First-principles data

| Formula | System | Theory | Remark | Core-level Zn 2p binding-energy shift (relative to its element's mean in the defect-free film) [eV] |
|---|---|---|---|---|
| amorphous In-Zn oxide (In:Zn = 1:1) | Zn atom (neighbours O at 1.95, 1.95 and 2.08 Å; H at 1.61 Å; nearest metal Zn at 2.72 Å; 1.61 Å from the defect) at interstitial H (charge -1; as H on metal; nearest metals Zn at 1.6 Å, Zn at 1.6 Å, In at 2.9 Å, In at 2.9 Å and In at 3.2 Å) | r2SCAN ΔSCF | not checked against measurements; a learned potential made the glass; usually not the lowest form at this charge; includes a lasting rearrangement of the glass; without the cell's charged background, about 0.2 eV higher per unit of positive charge | 0.13 |
| amorphous In-Zn mixed oxide with a molar In-to-Zn ratio of 1:5 | Zn atom (neighbours O at 1.92, 1.94 and 2.14 Å; H at 1.62 Å; nearest metal Zn at 2.66 Å; 1.62 Å from the defect) at interstitial H (charge -1; as H on metal; nearest metals Zn at 1.6 Å, Zn at 1.9 Å, Zn at 2.1 Å, Zn at 3.0 Å and Zn at 3.1 Å) | r2SCAN ΔSCF | not checked against measurements; a learned potential made the glass; usually not the lowest form at this charge; without the cell's charged background, about 0.2 eV higher per unit of positive charge | 0.21 |